crystal; space group; system; functional; remark; result
ReK₃H₆; Fm3̄m, #225; Rb incorporated on the K sublattice (6-fold site), 1 in every 12 substituted; HSE06; doubtful; "computed largest Eg near the Fermi energy 1.317 eV; computed energy of the lowest unoccupied state relative to the highest occupied state 1.317 eV"
PtZrHfS₆; P3m1, #156; neutral vacant S site (site 3 of 6), 36-site supercell; HSE06+D3(BJ); doubtful: the moment doesn't fit the electron count, so bands are partly filled on this k-mesh; "computed largest Eg near the Fermi energy 0.349 eV; computed energy of the lowest unoccupied state relative to the highest occupied state 0.000 eV; net spin magnetic moment per cell 1.5 μB; largest local magnetic moment (spin contribution) 0.169 μB"